DFT results

According to GW (G0W0 from HSE06), TiSn3S7Se (space group R3m) (-1% uniaxial strain along [0001]) has a calculated smallest valence-to-conduction band gap at the same k-point of 1.603 eV. According to hybrid DFT (HSE06), Ca4GeTe2S3 (space group C2) (-2.4% uniaxial strain along [100], other dimensions held) has a calculated smallest valence-to-conduction band gap at the same k-point of 2.597 eV, a ΔE vs. the undeformed cell of 4.916 meV per atom and a uniaxial stress (+ tensile, − compressive) of -2.429 GPa. According to evGW0@r2SCAN, Ge1 O8 Rb2 Se2 (space group R-3m) has a calculated smallest valence-to-conduction band gap at the same k-point of 5.783 eV. At the SCAN+rVV10 level, B1 cadmium sulfide (+2.4% biaxial strain in the (111) plane) shows a calculated smallest valence-to-conduction band gap at the same k-point of 1.883 eV. In experiments on unstrained CdS (hexagonal, P63mc), the band gap is 2.42 eV. According to vdW-DF-C09, Ca1 Cu2 O2 (space group I41/amd) has a calculated smallest valence-to-conduction band gap at the same k-point of 1.352 eV. At the hybrid DFT (HSE06) level, HgTe (space group P3221) (-1.2% uniaxial strain along [0001]) shows a calculated smallest valence-to-conduction band gap at the same k-point of 1.399 eV, a median photon energy hν for optical transitions of 3.670 eV, a ΔE vs. the undeformed cell of 0.404 meV per atom and a uniaxial stress (+ tensile, − compressive) of -0.319 GPa. In the lab, unstrained HgTe (zincblende, F-43m) shows a band gap of 0.0 eV (298 K, zero-gap, direct). At the LAK level, Al2 Ge1 Mg1 O6 (space group R3) shows a calculated smallest valence-to-conduction band gap at the same k-point of 5.823 eV. According to DFT (LDA), Se4 Te1 Zr1 (space group C2/m) has a calculated smallest valence-to-conduction band gap at the same k-point of 0.578 eV. According to TASK, C9H6CrO3 (space group P21/m) (at 3 GPa) has a calculated smallest valence-to-conduction band gap at the same k-point of 3.825 eV. At the DD-RSH-CAM+SOC level, C28H32CdO9 (space group C2) (at 3 GPa) shows a calculated smallest valence-to-conduction band gap at the same k-point of 4.977 eV. At the hybrid DFT (HSE06) level, ordered MgS0.25Te0.75 (space group P3m1) shows a calculated smallest valence-to-conduction band gap at the same k-point of 2.704 eV. At the DFT-PBEsol level, Al2 As3 Ga4 P3 (space group Pm) (+1.2% uniaxial strain along [100]) shows a calculated smallest valence-to-conduction band gap at the same k-point of 1.144 eV.